Simulation summary

| Formula | Symmetry | Theory | Square of the largest thickness-shear coupling factor k [%] | Maximum effective transverse piezoelectric coefficient e31,f [C/m2] | Maximum energy harvesting figure of merit [GPa] |
|---|---|---|---|---|---|
| NbRhSn | F-43m | DFT (r2SCAN) | 3.6 | 1.02 | 3.7 |